DFT results

crystal; system; method; remark; energy of solution per solute atom at the most favorable site with respect to gas-phase Cl2 [eV]
an extra Cl atom in amorphous Ti35Al15N50; in one cell, at the most stable site, with nearby atoms Al 2.47, Ti 2.47, Ti 2.57, Al 2.74, N 2.79, N 2.83 Å away, without zero-point energy; RPBE on rescaled r2SCAN geometries; "not checked against measurements; the glass itself settled at a site, which makes this unsure; a cell of the glass isn't fully settled; a most stable site has a host atom moved to another place, and a lower one may have been missed; a learned potential made the glass"; -1.41